Within r2SCAN, Mg2Pd2Au7 (Immm) is found to have a palladium 4d density of states at the Fermi energy per eV per palladium atom of 0.19 and a gold 5d density of states at the Fermi energy per eV per gold atom of 0.054.

Within r2SCAN, Y2RhPd (Fm-3m) is found to have an yttrium 4d density of states at the Fermi energy per eV per yttrium atom of 0.47, a rhodium 4d density of states at the Fermi energy per eV per rhodium atom of 0.44 and a palladium 4d density of states at the Fermi energy per eV per palladium atom of 0.16.

Within r2SCAN, SrNiAs2 (Cmcm) is found to have a strontium 4d density of states at the Fermi energy per eV per strontium atom of 0.14, a nickel 3d density of states at the Fermi energy per eV per nickel atom of 0.48, an arsenic 4s density of states at the Fermi energy per eV per arsenic atom of 0.031 and an arsenic 4p density of states at the Fermi energy per eV per arsenic atom of 0.29.

V12NiAl3 (Pmmm) was studied in r2SCAN, where its vanadium 3d density of states at the Fermi energy per eV per vanadium atom equals 1.34, its nickel 3d density of states at the Fermi energy per eV per nickel atom equals 0.43 and its aluminum 3p density of states at the Fermi energy per eV per aluminum atom equals 0.27.

Within r2SCAN+rVV10, YTe2 (Immm) is found to have an yttrium 4d density of states at the Fermi energy per eV per yttrium atom of 0.15, a tellurium 5s density of states at the Fermi energy per eV per tellurium atom of 0.009 and a tellurium 5p density of states at the Fermi energy per eV per tellurium atom of 0.37.

Within r2SCAN, LaYCu2GeSi (P3m1) is found to have a silicon 3p density of states at the Fermi energy per eV per silicon atom of 0.12.

Within r2SCAN, SmIrSb (Pnma) is found to have a samarium 5d density of states at the Fermi energy per eV per samarium atom of 0.44, an iridium 5d density of states at the Fermi energy per eV per iridium atom of 0.48, an antimony 5s density of states at the Fermi energy per eV per antimony atom of 0.033 and an antimony 5p density of states at the Fermi energy per eV per antimony atom of 0.29.

Sr2MgIr4Ge3 (P-4m2) was studied in r2SCAN, where its strontium 4d density of states at the Fermi energy per eV per strontium atom equals 0.29, its iridium 5d density of states at the Fermi energy per eV per iridium atom equals 0.36, its germanium 4s density of states at the Fermi energy per eV per germanium atom equals 0.055 and its germanium 4p density of states at the Fermi energy per eV per germanium atom equals 0.26.

Eu2SnBr6 (R-3m) was studied in r2SCAN+rVV10, where its europium 5d density of states at the Fermi energy per eV per europium atom equals 0.002, its europium 4f density of states at the Fermi energy per eV per europium atom equals 0.64, its tin 5s density of states at the Fermi energy per eV per tin atom equals 0.00, its tin 5p density of states at the Fermi energy per eV per tin atom equals 0.028 and its bromine 4p density of states at the Fermi energy per eV per bromine atom equals 0.004.

Within r2SCAN, MoRh5In4 (P4/mmm) is found to have a molybdenum 4d density of states at the Fermi energy per eV per molybdenum atom of 1.18, a rhodium 4d density of states at the Fermi energy per eV per rhodium atom of 0.46, an indium 5s density of states at the Fermi energy per eV per indium atom of 0.026 and an indium 5p density of states at the Fermi energy per eV per indium atom of 0.16.

Within r2SCAN, Sc2Zr3Sb3 (P63/mcm) is found to have a scandium 3d density of states at the Fermi energy per eV per scandium atom of 0.61, a zirconium 4d density of states at the Fermi energy per eV per zirconium atom of 1.47, an antimony 5s density of states at the Fermi energy per eV per antimony atom of 0.017 and an antimony 5p density of states at the Fermi energy per eV per antimony atom of 0.094.

Within r2SCAN, MgRh2Sb (I4/mmm) is found to have a rhodium 4d density of states at the Fermi energy per eV per rhodium atom of 0.41, an antimony 5s density of states at the Fermi energy per eV per antimony atom of 0.069 and an antimony 5p density of states at the Fermi energy per eV per antimony atom of 0.27.

Within r2SCAN, PrAuSn (P63/mmc) is found to have a praseodymium 5d density of states at the Fermi energy per eV per praseodymium atom of 0.73, a gold 5d density of states at the Fermi energy per eV per gold atom of 0.063, a tin 5s density of states at the Fermi energy per eV per tin atom of 0.009 and a tin 5p density of states at the Fermi energy per eV per tin atom of 0.12.

TiAl3-type TaGa3 was studied in r2SCAN, where its tantalum 5d density of states at the Fermi energy per eV per tantalum atom equals 0.49, its gallium 4s density of states at the Fermi energy per eV per gallium atom equals 0.009 and its gallium 4p density of states at the Fermi energy per eV per gallium atom equals 0.035.

Within r2SCAN, Mg2VRh5B2 (P4/mbm) is found to have a vanadium 3d density of states at the Fermi energy per eV per vanadium atom of 0.95, a rhodium 4d density of states at the Fermi energy per eV per rhodium atom of 0.25 and a boron 2p density of states at the Fermi energy per eV per boron atom of 0.099.

Within r2SCAN, MgPd14Zn (P4/mmm) is found to have a palladium 4d density of states at the Fermi energy per eV per palladium atom of 1.35 and a zinc 3d density of states at the Fermi energy per eV per zinc atom of 0.005.

BaPd2Bi2 (I4/mmm) was studied in r2SCAN+rVV10, where its barium 5d density of states at the Fermi energy per eV per barium atom equals 0.39, its palladium 4d density of states at the Fermi energy per eV per palladium atom equals 0.26, its bismuth 6s density of states at the Fermi energy per eV per bismuth atom equals 0.035 and its bismuth 6p density of states at the Fermi energy per eV per bismuth atom equals 0.41.

Within r2SCAN, Mn3Ge (Pm-3n) is found to have a manganese 3d density of states at the Fermi energy per eV per manganese atom of 0.59, a germanium 4s density of states at the Fermi energy per eV per germanium atom of 0.020 and a germanium 4p density of states at the Fermi energy per eV per germanium atom of 0.16.

Within r2SCAN+rVV10, SrAs3 (C2/m) is found to have a strontium 4d density of states at the Fermi energy per eV per strontium atom of 0.027, an arsenic 4s density of states at the Fermi energy per eV per arsenic atom of 0.006 and an arsenic 4p density of states at the Fermi energy per eV per arsenic atom of 0.061.

Sc6PdGa2 (Immm) was studied in r2SCAN, where its scandium 3d density of states at the Fermi energy per eV per scandium atom equals 0.59, its palladium 4d density of states at the Fermi energy per eV per palladium atom equals 0.079, its gallium 4s density of states at the Fermi energy per eV per gallium atom equals 0.013 and its gallium 4p density of states at the Fermi energy per eV per gallium atom equals 0.49.

Within r2SCAN, Sr3LaMg4 (P4/mmm) is found to have a strontium 4d density of states at the Fermi energy per eV per strontium atom of 0.97, a lanthanum 5d density of states at the Fermi energy per eV per lanthanum atom of 1.15 and a lanthanum 4f density of states at the Fermi energy per eV per lanthanum atom of 0.15.

Zr3Ir2In3 (P-62m) was studied in r2SCAN, where its zirconium 4d density of states at the Fermi energy per eV per zirconium atom equals 0.34, its iridium 5d density of states at the Fermi energy per eV per iridium atom equals 0.35, its indium 5s density of states at the Fermi energy per eV per indium atom equals 0.019 and its indium 5p density of states at the Fermi energy per eV per indium atom equals 0.15.

Within r2SCAN, Ba5Ca2Ta3O15 (I4/m) is found to have a barium 5d density of states at the Fermi energy per eV per barium atom of 0.032, a calcium 3d density of states at the Fermi energy per eV per calcium atom of 0.017, a tantalum 5d density of states at the Fermi energy per eV per tantalum atom of 0.005 and an oxygen 2p density of states at the Fermi energy per eV per oxygen atom of 0.45.

Sc8AsP3Te4 (R-3m) was studied in r2SCAN, where its scandium 3d density of states at the Fermi energy per eV per scandium atom equals 0.78, its arsenic 4s density of states at the Fermi energy per eV per arsenic atom equals 0.004, its arsenic 4p density of states at the Fermi energy per eV per arsenic atom equals 0.059, its phosphorus 3p density of states at the Fermi energy per eV per phosphorus atom equals 0.051, its tellurium 5s density of states at the Fermi energy per eV per tellurium atom equals 0.004 and its tellurium 5p density of states at the Fermi energy per eV per tellurium atom equals 0.084.